Computed values

Formula & Space group & System & Method & Result \\
\hline
monoclinic ordered Mg$_{0.25}$Cd$_{0.5}$Zn$_{0.25}$Te & #8 & +1% biaxial strain in the (001) plane & DFT (PBE) & energy relative to the unstrained cell 0.969 meV/atom; mean in-plane stress, positive in tension 0.491 GPa \\
tetragonal bismuth dioxide (BiO$_{2}$) & #141 & - & DFT (PBEsol) & formation energy -0.95 eV/atom \\